First-principles data

the Σ3 (111) symmetric tilt grain boundary about the [1-10] axis in CsCl-type RuAl, with Ta substituting for Al (solute concentration per unit boundary area: 3.24 nm⁻²) was studied in LAK + Landauer transport (remark: the same calculation in r2SCAN missed its lab check on pure metals' clean boundaries; the solute hardly binds there; the solute's site lies off the boundary plane; may not be converged), where its specific resistance added to the clean boundary's equals -0.1 fΩ m², its specific resistance equals 1.43 fΩ m², its mean electron reflection probability equals 66.5 % and its Landauer conductance per area equals 0.4646 ×10¹⁵ S/m².
Within LAK + Landauer transport, the copper-containing Σ = 7 (321)[-111] symmetrical tilt boundary in face-centred cubic Ir (substitutional solute on the Ir site, 1.21 atoms nm⁻²) (remark: the same calculation in r2SCAN missed its lab check on pure metals' clean boundaries; may not be converged) is found to have a specific resistance added to the clean boundary's of 0.072 fΩ m², a specific resistance of 0.888 fΩ m², a mean electron reflection probability of 63.7 % and a Landauer conductance per area of 0.7165 ×10¹⁵ S/m².
Within PBEsol + Landauer transport, F at the Σ5 (310)[001] symmetric tilt grain boundary in fcc Al (substitutional solute on the Al site, 3.96 atoms nm⁻²) (remark: the same calculation in r2SCAN missed its lab check on pure metals' clean boundaries; the solute changed the boundary's structure; may not be converged) is found to have a specific resistance added to the clean boundary's of 0.441 fΩ m², a specific resistance of 0.759 fΩ m², a mean electron reflection probability of 53.5 % and a Landauer conductance per area of 0.7051 ×10¹⁵ S/m².
Within PBEsol + Landauer transport, substitutional Ni on the Sc sublattice at the Σ3 (112)[1-10] symmetric tilt boundary in L12 Al3Sc (solute concentration per unit boundary area: 1.22 nm⁻²) (remark: the same calculation in r2SCAN missed its lab check on pure metals' clean boundaries; may not be converged) is found to have a specific resistance added to the clean boundary's of 0.26 fΩ m², a specific resistance of 2.00 fΩ m², a mean electron reflection probability of 53.0 % and a Landauer conductance per area of 0.2654 ×10¹⁵ S/m².
a (111) twin grain boundary in MnP-type NiSi decorated with interstitial B atoms (solute concentration per unit boundary area: 0.88 nm⁻²) was studied in LAK + Landauer transport (remark: the same calculation in r2SCAN missed its lab check on pure metals' clean boundaries; may not be converged), where its specific resistance added to the clean boundary's equals -0.040 fΩ m², its specific resistance equals 1.58 fΩ m², its mean electron reflection probability equals 49.0 % and its Landauer conductance per area equals 0.3097 ×10¹⁵ S/m².
the Σ3 (111) symmetric tilt grain boundary about the [1-10] axis in CsCl-type NiAl, with Sn substituting for Ni (solute concentration per unit boundary area: 1.76 nm⁻²) was studied in LAK + Landauer transport (remark: the same calculation in r2SCAN missed its lab check on pure metals' clean boundaries; may not be converged), where its specific resistance added to the clean boundary's equals 0.122 fΩ m², its specific resistance equals 0.840 fΩ m², its mean electron reflection probability equals 47.5 % and its Landauer conductance per area equals 0.5661 ×10¹⁵ S/m².
Within r2SCAN + Landauer transport, Cl at the Σ5 (210)[001] symmetric tilt boundary in body-centred cubic W (substitutional solute on the W site, 1.11 atoms nm⁻²) (remark: this method missed its lab check on pure metals' clean boundaries; may not be converged) is found to have a specific resistance added to the clean boundary's of -0.010 fΩ m², a specific resistance of 1.40 fΩ m², a mean electron reflection probability of 54.4 % and a Landauer conductance per area of 0.3886 ×10¹⁵ S/m².
the (101) twin boundary in C54 TiSi2 decorated with C interstitials (solute coverage 1.24 nm⁻², axes a < b < c) was studied in r2SCAN + Landauer transport (remark: this method missed its lab check on pure metals' clean boundaries; may not be converged), where its specific resistance added to the clean boundary's equals 0.195 fΩ m², its specific resistance equals 1.18 fΩ m², its mean electron reflection probability equals 43.1 % and its Landauer conductance per area equals 0.3662 ×10¹⁵ S/m².